Computed values

Calculations on ordered Zr0.5Ti0.5Si (Pmc2_1, No. 26) (uniaxially strained by +1% along [001]) with r2SCAN yield a DOS within ~0.2 eV of E_F of 0.279 states/eV per atom, a strain energy E_s of 0.875 meV per atom and a uniaxial stress σ (positive in tension) of 1.752 GPa.
With revPBE, we obtain for Pb2SnTiO6 (P4mm, No. 99) (+2% biaxial strain parallel to (001), zero out-of-plane strain) a theoretical electronic band gap of 2.07 eV.